Within HSE, Nb on C's site in C (space group Fd-3m) (charge 0, spin 1/2, about D2d symmetry, nucleus: C with 4 C at 1.50 to 1.56 Å, 2.57 Å from the atom with the most spin, mean of 4 alike) is found to have an isotropic HFCC for ¹³C of -0.89 MHz, an axial component b of the carbon-13 hyperfine tensor (A∥ = a + 2b) of 0.77 MHz and an integrated spin magnetization in the atom's Voronoi volume of 0.005 electrons. the reaction Rh(MeCp)(chd)* + O* → Rh(MeCp)* + cyclo[CH(O)CHCH2CH2CHCH]* on Rh(211) precovered with 7.9 O per nm² (1.78 nm² cell, chd: 1,3-cyclohexadiene) was studied in harmonic transition-state theory on optB88-vdW//rev-vdW-DF2 (remark: the same calculation in rev-vdW-DF2 missed its lab check on clean surfaces' barriers; the layer rearranges into a higher form than its reference, and a lower one may exist; an adsorbate's ring lies on the surface, and has nearly left its metal; the barrier may be too low, as DFT didn't follow the whole path; an earlier saddle may be higher; may be too fast, as any rise to the separated fragments isn't counted), where its log10(k$_{f}$/s⁻¹) at 200 °C, per site at unit coverages equals 2.1, its log10(k$_{f}$/s⁻¹) at 300 °C, per site at unit coverages equals 4.0 and its log10(k$_{f}$/s⁻¹) at 400 °C, per site at unit coverages equals 5.3. Within PBE0-D3(BJ) on r2SCAN+rVV10 geometries, the reaction P-O + HCl → P-Cl + H-O of one molecule with one P-O bond in borophosphosilicate glass with three B and two P to 14 Si (modelled as Si28B6P4O75) (at one 1.56 Å bond picked for a low transition state, with the attacked P bonded to 4 O, and the leaving O to 1 P and 1 Si at an angle of 134° to the bond) (remark: the glass is a bond-switching model; the highest of 2 saddles) is found to have a calculated Γ-point band gap of the cell at the transition state of 7.50 eV. substitutional hydrogen on an oxygen site, H_O, in amorphous indium tungsten zinc oxide (In:W:Zn = 3:1:2) (site average, E$_{F}$ at the conduction-band edge, referenced to ½O$_{2}$ and ½H$_{2}$) was studied in HSE (remark: a learned potential made the glass; not checked against measurements; single trapped electrons weren't searched, and may be lower in hybrids; at some sites another trap is over 1 eV lower), where its defect formation energy E^f[X^q] for q = -1 equals 3.63 eV. Within r2SCAN+rVV10, a C atom (in C6H16N2Zr; bonded to 3 H and C; one of 2 alike) of the adsorbed product of the step O-H* + O-Zr(NEtMe)3* → (O)2Zr(NEtMe)2* + HNEtMe (earlier: Zr(NEtMe)4 binds at O-H and loses NEtMe as HNEtMe) on hydroxylated hexagonal La2O3(0001), with 10.0 OH per nm² (coverage 0.83 per nm²) (remark: one of several forms of this termination; the surface is metastable, as it has a lower form; the product may have lower forms) is found to have a C–H bond length of 1.09 Å, a C-C bond distance of 1.53 Å and a Δz above the uppermost heavy atom of the adsorbate-free surface of 2.6 Å. Within HSE06 on r2SCAN geometries, a Ga atom (bonded to 5 O; 2.40 Å from the defect) at interstitial H (charge -1; as a hydroxyl; nearest metals Ga at 2.4 Å, In at 2.6 Å, Ga at 2.8 Å, In at 3.0 Å and In at 3.1 Å) in non-crystalline In-Ga oxide of metal composition In:Ga = 2:1 (remark: such values missed their lab check; a learned potential made the glass; metals trap two of the electrons, and in HSE06 such forms are almost never as stable as charge +1) is found to have a ⁷¹Ga NMR quadrupolar coupling parameter C_Q of -15.6 MHz. an extra Au atom in amorphous Ti38B25N37 (relaxed from the largest voids, mean over sites) was studied in r²SCAN (remark: not checked against measurements; a learned potential made the glass), where its E$_{sol}$ (ref. bulk Au) equals 1.98 eV. Ga on Al's site next to Y on Al's site in wurtzite AlN (space group P63mc) (charge +1, spin 1/2, about C1 symmetry, nucleus: Al with 4 N at 1.85 to 1.91 Å, 1.91 Å from the atom with the most spin) was studied in DD-PBE0 on HSE06 geometries (remark: the isotropic part lacks core polarization), where its ²⁷Al isotropic hyperfine coupling constant equals -26.2 MHz and its ²⁷Al anisotropic hyperfine constant b (A∥ = a + 2b) equals 0.74 MHz. Within HSE06 on r2SCAN+rVV10 geometries, a (001)-oriented rock-salt MgO/ZnO superlattice (repeating sequence of 1 then 1 cation planes, unstressed cell) (remark: not checked against measurements) is found to have a total energy referenced to 0.5 NaCl-type MgO plus 0.5 wurtzite-type ZnO of 125.2 meV per formula unit. Within r²SCAN, an In atom (bonded to 5 O and 1 H; to 5 O without the defect; 2.10 Å from the defect) at interstitial H (charge -1; as H on metal; nearest metals Ga at 1.8 Å, In at 2.1 Å, Ga at 2.5 Å, Zn at 2.6 Å and Ga at 2.6 Å) in amorphous In-Ga-Zn oxide (In:Ga:Zn = 1:3:2) (remark: not checked against measurements; a learned potential made the glass; usually not the lowest form at this charge; without the cell's charged background, about 0.2 eV higher per unit of positive charge; with the core hole its sign may differ) is found to have an initial-state chemical shift of the In 1s binding energy from its mean in the defect-free film of -0.42 eV and an In 1s binding energy shift in the initial-state approximation, relative to the same atom without the defect of -0.33 eV. a single Ni adatom on monolayer WS$_{2}$ under 1.5% of biaxial tension was studied in r2SCAN+rVV10, where its nearest S neighbor distance at the minimum-energy binding site equals 2.11 Å, its perpendicular height over the clean surface's highest atom, in the most favorable site equals 0.94 Å, its Bader charge at the lowest-energy site equals 0.38 e and its magnitude of the Hirshfeld atomic spin population N↑ − N↓ of the adatom at the minimum-energy site equals 0.00 μ_B. Within r2SCAN+rVV10, MoCl5 adsorbed on bare Ni(111) (coverage 1.20 per nm², intact) is found to have a net charge of the adsorbed species by Bader partitioning of -1.12 e, a ΔΦ$_{ads}$ of 0.91 eV and an adsorbate magnetic moment, Hirshfeld spin analysis, magnitude of 2.11 μ_B. The ligand transfer F* + SiCl3(CH3) → Cl* + SiFCl2(CH3), which hands Cl to a top Al atom (originally bonded to 2 O and 2 F) on fluorinated alpha-Al$_{2}$O$_{3}$(0001), 10.2 F/nm² (1.37 nm² supercell) was studied in RPBE//r2SCAN+rVV10 (remark: not checked against measurements; the starting site has a lower form), where its energy of the most stable bound state found, relative to the separated reactants equals 0.05 eV and its E(separated products) − E(most strongly bound state found) equals -0.24 eV. The La$_{Zr}$-La$_{Hf}$ associate in ordered Hf$_{0.5}$Zr$_{0.5}$O$_{2}$ (space group No. 7) (polar orthorhombic phase, Hf and Zr in alternate (001) planes, charge -1, spin 1/2, about C1 symmetry, nucleus: Zr with 7 O at 2.03 to 2.26 Å, 2.26 Å from the atom with the most spin) was studied in DD-PBE0 on HSE06 geometries (remark: this charge is never the stable one; the defect's images may have set the spin's place), where its ⁹¹Zr quadrupole coupling constant C$_{Q}$ equals -34.4 MHz and its integrated spin magnetization in the atom's Voronoi volume equals -0.004 electrons. A surface Hf atom (bonded to 5 O and N, and to O of the adsorbate; 1.2 Å below the adsorbate-free surface's top heavy atom) beside intact adsorbed HCOOH on aminated monoclinic HfO2(001), with 3.8 bridging NH2 and 3.8 bridging OH per nm² (coverage 0.95 per nm²) was studied in PBEsol ΔSCF on r2SCAN+rVV10 geometries (remark: its lab check passed, but had no case like this; the surface is metastable, as it has a lower form; its calibration, in a metal, may not carry over; at best metastable, as a reacted form is lower; less sure for a transition metal in a compound), where its Hf 4f7/2 core-level binding energy (CLBE, from the surface's pre-adsorption vacuum level, aligned to one measured peak) equals 20.34 eV. Within r²SCAN, an O atom (bonded to 2 Ga and 1 Zn; 3.50 Å from the defect) at an O vacancy holding one H (charge -1; as H on metal; the missing O was bonded to 1 In, 1 Ga and 1 Zn; nearest metals Zn at 1.7 Å, Ga at 1.9 Å, In at 2.6 Å, Ga at 3.0 Å and Ga at 3.4 Å) in amorphous In-Ga-Zn oxide (In:Ga:Zn = 1:2:1) (remark: not checked against measurements; a learned potential made the glass; it may ionize in a larger cell; metals trap two of the electrons, and in HSE06 such forms are almost never as stable as charge +1; without the cell's charged background, about 0.2 eV higher per unit of positive charge; with the core hole its sign may differ) is found to have an initial-state chemical shift of the O 1s binding energy from its mean in the defect-free film of -0.18 eV and an O 1s binding energy shift in the initial-state approximation, relative to the same atom without the defect of -0.33 eV. Within a mean-field microkinetic model on optB88-vdW//rev-vdW-DF2 (worse than guessing on published processes), thermal ALD of iridium on (100)-oriented iridium by sequential exposure to Ir(C$_{2}$H$_{4}$)$_{2}$(acetylacetonate) and O$_{2}$ (doses: 10 Pa for 2 s then 100 Pa for 10 s, with 5 s purges, acac: acetylacetonate) (remark: this model missed its lab check; the precursor already loosens a ligand as it lands; the model has no sink for the precursor's carbon, so any that stays limits growth; no sign that the precursor is stable; near this end, the outcome rests on a by-product's vapour pressure, which is very unsure) is found to have a T$_{max}$ of the ALD window (temperature scan from 50 to 400 °C) of 375 °C. The etch step (*Ge)SiHCl2 + H(g) → *Ge• + SiH2Cl2(g) (H• breaking the last Si-Ge back bond, from the Si side) on Ge(111) capped by a monolayer of H, one on each topmost Ge (1.25 nm² supercell) was studied in rev-vdW-DF2//r2SCAN+rVV10 (remark: r2SCAN+rVV10 missed its lab check on barriers; any barrier to the etchant's arrival is left out; its electronic state is in doubt; semilocal DFT tends to lower or remove radicals' barriers; the saddle covers only a later part of the step; the saddle covers only part of the step), where its transition-state energy relative to the adsorbed products equals 0.59 eV. An O atom (bonded to C; one of 5 alike) of intact adsorbed Mo(CO)6 on clean Cu$_{2}$O(111) (surface concentration Γ = 0.81 nm⁻²) was studied in HSE06 ΔSCF on r2SCAN+rVV10 geometries (remark: not checked against measurements; another termination may be more stable; the surface is metastable, as it has a lower form; partly dissociated, with a bond stretched by over 18%; includes a rearrangement of the slab; a bond of the surface opens; less sure, as electrons probably drifted into a level that the hole pulls down), where its shift in O 1s binding energy from O bonded to C in gaseous hexacarbonylmolybdenum equals -1.18 eV. The point defect Fe$_{i}$ in Pb$_{2}$ZrTiO$_{6}$ (space group No. 160) was studied in r2SCAN with HSE06 band edges (remark: a lower state may be missing; less sure for a partly filled d or f shell; an unsure finite-size correction; the host's gap is unsure), where its charge-state transition level (5+/4+) referenced to the VBM equals 0.45 eV and its charge-state transition level (5+/4+) under the CBM equals 3.43 eV. The V$_{N}$-Mg$_{B}$ associate in h-BN (space group No. 194) (at the measured lattice, charge -2, atom: Mg with 3 N at 1.92 to 2.34 Å and 2 B at 2.29 to 2.30 Å, part of the defect) was studied in PBEsol ΔSCF on r2SCAN geometries (remark: such values missed their lab check, which had only other elements; the frozen core may make Mg's shifts 10 to 20% too large), where its Mg 2p BE shift referenced to the magnesium-on-boron defect with charge -1 equals -0.68 eV. The reaction Zr-O + H2 → Zr-H + H-O of one molecule with one Zr-O bond in vitreous Zr$_{2}$Al$_{2}$O$_{7}$ (at one 2.12 Å bond picked for a low transition state, with the attacked Zr bonded to 6 O, and the leaving O to 2 Al and 1 Zr at angles of 108° and 130° to the bond, before the molecule comes) was studied in r2SCAN+rVV10 (remark: a learned potential made the glass), where its atoms-in-molecules (AIM) charge on the Zr undergoing attack equals 2.66 e and its net Bader charge on the departing O equals -1.56 e. Within PBEsol ΔSCF on r2SCAN+rVV10 geometries, a surface Si atom (bonded to Si and 2 Ge, and to F of the adsorbate; 0.4 Å below the adsorbate-free surface's top heavy atom) beside reacted SF6 (split into F3S (on Ge), F (on Ge) and 2 × F (on Si)) on bare Si0.5Ge0.5(100), with buckled dimers (p(2×2)) (coverage 0.82 per nm²) (remark: its lab check passed, but had no case like this; one random arrangement of the alloy; other products may be lower) is found to have a Si 2p3/2 core-level binding energy (CLBE, from the surface's pre-adsorption vacuum level, aligned to one measured peak) of 105.34 eV and a Si 2p3/2 BE shift from the substrate signal of 1.05 eV. Within rev-vdW-DF2, an ordered monolayer of the thiol C18H38S (R-SH → RS* + H*, R = octadecyl, H* on a surface anion) on bare tetragonal SrTiO3(001), TiO2-ended (4.95 molecules/nm², 3 per cell) (remark: not checked against measurements; protons moved, so the layer isn't quite the equation's product) is found to have a per-molecule reaction energy ΔE$_{r}$ (from the uncoated surface and gaseous reactant, ΔE$_{r}$ < 0 favorable) of -2.54 eV and an energy change per unit area on reaction of the gas with the uncoated surface (negative if energy is released) of -12.6 eV/nm². The Li$_{i}$-Au$_{Si}$ associate in c-Si (total spin moment of 3 μB in the +1 charge state and 2 μB in the 0 charge state) was studied in r²SCAN (remark: the spin is unsure; this method missed its lab check), where its charge-state transition level (+/0) referenced to the VBM equals 0.09 eV and its donor ionization energy (+/0) equals 0.68 eV. B on C's site next to P on Si's site in 4H-SiC (space group P63mc) (4H polytype, charge +1, spin 1/2, on the quasi-cubic site of C and the quasi-cubic site of Si, about C1 symmetry, nucleus: Si with 3 C at 1.87 to 1.91 Å and 1 B at 2.00 Å, 2.0 Å from the atom with the most spin) was studied in PBEsol on HSE06 geometries, where its integrated spin magnetization in the atom's Voronoi volume equals 0.042 electrons. Within DD-r2SCAN, the V$_{O}$-N$_{O}$ associate in rhombohedral perovskite LaAlO$_{3}$ (charge-state-specific ground-state geometry) (remark: rough, as the host's stress is far from linear; its two charges lie on unlike sites or axes; not checked against measurements) is found to have a pressure coefficient of the (+1/0) transition level relative to the valence band maximum of -1 meV/GPa and a pressure dependence of the (+1/0) level depth below E$_{C}$, d(E$_{C}$ − E$_{T}$)/dP of -8 meV/GPa. Within PBE0-D3(BJ)/SMD//B3LYP-D4, the wet-etch step in which aqueous OH⁻ breaks the Si-Ge bond of the SiGe cluster model Si(OH)$_{3}$-Ge(GeH$_{3}$)$_{3}$ (associative pathway, 3 additional explicit waters, etchant concentration 1 mol/L) (remark: this method missed its lab check; ωB97M-V's barriers for Ge and SiGe are far above those from measured etch rates) is found to have a maximum Gibbs energy rise from the reactants or any minimum to a later transition state at 25 °C of 60.3 kJ/mol and a log10 of the pseudo-first-order Eyring rate constant per bond in s⁻¹ at 25 °C and 1 mol/L etchant of 2.2. S diffusion along the coincidence interface of Cu(001) with TiN(001) (domain-matched at 13:9 surface unit cells, 33.7° twist, TiN carrying strains of 1.5% and 1.5%) was studied in RPBE (remark: the same calculation in r2SCAN missed its lab check; an idealized interface), where its segregation energy referenced to the solute's lowest-energy site in bulk Cu (negative values favor segregation) equals -1.26 eV. Within RPBE//rev-vdW-DF2, the CH$_{3}$N(CH$_{3}$)CH$_{2}$C(CH$_{3}$)O elimination step Cu(CH$_{3}$N(CH$_{3}$)CH$_{2}$C(CH$_{3}$)O)* ⟶ Cu* + CH$_{3}$N(CH$_{3}$)CH$_{2}$C(CH$_{3}$)O* on an η2-CuAl(001) slab with mixed Al/Cu termination (lattice axes b < c < a) (remark: the saddle has no imaginary mode on a rigid slab) is found to have an activation energy from the adsorbed reactant of 0.66 eV. an isolated In adatom at the A step of stepped Os(0001) (square microfacet) was studied in transition-state theory on RPBE with r2SCAN+rVV10's prefactor (remark: the same calculation in r2SCAN+rVV10 missed its lab check on barriers), where its k$_{hop}$,down per path (T = 25 °C) equals 2e+09 s⁻¹, its k$_{hop}$,down per path (T = 100 °C) equals 6.4e+09 s⁻¹ and its k$_{hop}$,down per path (T = 250 °C) equals 2.3e+10 s⁻¹. Within HSE06 on r2SCAN geometries, an In atom (bonded to 6 O; 3.91 Å from the defect) at interstitial H (charge -1; as H on metal; nearest metals Zn at 1.6 Å, In at 1.9 Å, Ga at 2.5 Å, Ga at 3.0 Å and Ga at 3.4 Å) in amorphous In-Ga-Zn-O (In:Ga:Zn = 1:1:2) (remark: such values missed their lab check, which had only other elements; a learned potential made the glass; usually not the lowest form at this charge; includes a lasting rearrangement of the glass) is found to have a nuclear quadrupole interaction constant C_Q(¹¹⁵In) of 136 MHz.